DFT results

(0001) face of wurtzite-structure ZnO after hydroxylation, carrying 5.6 OH bridges per nm², surface Zn atom (bonded to 4 O; 1.3 Å below the adsorbate-free surface's top heavy atom; one of 3 alike) beside the adsorbed product of the step O-ZnEt* + O3 → O-Zn(CH2CH2-OOOH)* (earlier: ZnEt2 binds at O-H and loses Et as C2H6), coverage 0.92 × 10¹⁴ cm⁻²
functional: r2SCAN ΔSCF on r2SCAN+rVV10 geometries
remark: its lab check passed, but had no case like this; the slab has an unscreened polarization field; the slab's own field lowers the top's lines by roughly 0.2 eV against the substrate's; its calibration, in a metal, may not carry over; the product may have lower forms
Zn 2p3/2 BE (vs. E_vac of the adsorbate-free surface, one-point calibration to experiment): 1024.39 eV

4H-CSi, substitutional Cr impurity at the Si site, 4H polytype, charge -2, spin 2, on the quasi-cubic site of Si, about C3v symmetry, nucleus: Si with 4 C at 1.83 to 1.91 Å, 3.07 Å from the atom with the most spin, mean of 3 alike
functional: DD-PBE0 on HSE06 geometries
spin density integrated over the atom's Voronoi cell: 0.009 electrons

aqueous cleavage of the Si-O bond of Si(CH3)2-O in the ring Si(CH3)2O(SiH2O)2 (a cluster model of a low-k organosilicate) by F⁻, plus 3 explicit H2O, etchant conc. 1 M, proceeding associatively
functional: r2SCAN-D4/SMD//B3LYP-D4
remark: this method missed its lab check
maximum Gibbs energy rise from the reactants or any minimum to a later transition state at 25 °C: 62.9 kJ/mol
decadic logarithm of the Eyring–Polanyi rate per bond in s⁻¹ at 25 °C with etchant at 1 mol dm⁻³: 1.8

amorphous InGaZnO4 cooled from the melt at 270 K/ps, Ga atom (bonded to 4 O at 1.83 to 1.85 Å), defect-free, melt-quenched sample 1
functional: HSE06 on r2SCAN geometries
remark: such values missed their lab check; a learned potential made the glass
C_Q(⁷¹Ga): -15.8 MHz

SiCl2F2(ads) → SiClF2(ads) + Cl(ads) on Si-terminated NbSi2(10-12)
functional: harmonic transition-state theory on rev-vdW-DF2
remark: this method missed its lab check on barriers
200 °C forward rate constant, log10(k/s⁻¹): 7.8
300 °C forward rate constant, log10(k/s⁻¹): 8.6
400 °C forward rate constant, log10(k/s⁻¹): 9.1
log10 of the site-normalized backward rate constant in s⁻¹ at unit coverages, 300 °C: -0.3
log10 of the reactive sticking coefficient at 300 °C: -5.0

solid Mo(C5H12N2S)(CO)5 (C5H12N2S has SMILES CN(C)C(=S)N(C)C), molecular crystal, space group P21/c, 4 formula units per primitive cell
functional: r2SCAN+rVV10//rev-vdW-DF2
remark: the same calculation in rev-vdW-DF2 missed its lab check on differences between like compounds; melting and decomposition are ignored
log10 VP (Pa, 25 °C): -5.1
log10 VP (Pa, 75 °C): -1.8
log10 VP (Pa, 125 °C): 0.8
log10 VP (Pa, 175 °C): 2.7
equilibrium sublimation temperature at p = 1 Torr: 432 K

the gas-phase ion-pair formation e⁻ + ZrCpCl → ZrCp⁺ + Cl⁻ + e⁻
functional: B2GP-PLYP-D3(BJ)//ωB97X-D3(BJ)
remark: not checked against measurements
minimum energy thermochemically required for the reaction at 0 K: 7.56 eV

Si(001)-(2×1):H, reaction Si3H8(g) + H* → SiH3* + Si2H6(g) (exchange with a surface group; the molecule's Si atom gives one of its own H atoms to the leaving group, and takes the surface's) at a surface Si atom, in-plane supercell area 2.36 nm²
functional: RPBE//r2SCAN+rVV10
remark: not checked against measurements
barrier height referenced to the adsorbed state: 1.57 eV
E_TS relative to separated reactants: 2.01 eV
reverse barrier from the adsorbed products: 1.83 eV
overall kinetic barrier for reaction and desorption (largest cumulative climb between any state and a later one): 2.01 eV

amorphous Al2O3 surface with an OH density of 7.2 nm⁻², reaction [C5H7O2]* + Hf(NMe2)4 → NMe2* + [C5H7O2]Hf(NMe2)3* (Hf(NMe2)4 = tetrakis(dimethylamido)hafnium) at a full inhibitor layer of acetylacetone (enol) (bound by Hacac + OH* → C5H7O2* + H2O; 3.6 per nm²), less one molecule per cell,, A = 1.11 nm², P = 10 Pa
functional: transition-state theory on ωB97M-V//r2SCAN+rVV10
remark: not checked against measurements; an unconfirmed saddle; one patch of a glass that a learned potential made; the slab has a lower form; with estimated vibrations
log10 k_fwd (k_fwd in s⁻¹, adsorbed reactant) at 250 °C: -14.5

pristine ruthenium (0001) substrate, reacted H2S (split into S (on Ru) and 2 × H (on Ru)), coverage 0.99 × 10¹⁴ cm⁻²
functional: r2SCAN on r2SCAN+rVV10 geometries
remark: other products may be lower
work function after adsorption: 5.09 eV

SiHMe3 adsorbed on Si0.5Ge0.5(100)-(2×1), with one Cl on each dimer atom, coverage 0.82 per nm², intact
functional: r2SCAN+rVV10
remark: one random arrangement of the alloy
surface distortion energy: 0.00 eV
molecular deformation energy on adsorption: 0.00 eV
interaction energy of adsorbate and substrate frozen in their adsorbed geometries: -0.27 eV
E_c^nl contribution to E_ads: -0.20 eV

tetragonal Al3Os2 [I4/mmm], substitutional N (N_Os) in the off-centre configuration
functional: r2SCAN + defect scattering theory
remark: not checked against measurements; spin-orbit coupling would change it
direction-averaged residual resistivity per atomic percent in the dilute limit: 66.6 μΩ cm per at.%
residual resistivity increase per at.% of defects along [100], dilute limit: 39.0 μΩ cm per at.%
dilute-limit defect resistivity per at.% for current along c: 122 μΩ cm per at.%